Sc$_{15}$VRu$_{8}$OsPt$_{7}$ in R3m was studied in DFT (PBEsol), where its density equals 9.91 g/cm³, its energy above competing phases equals 46 meV/atom and its states at Fermi level equals 0.29 per eV per atom.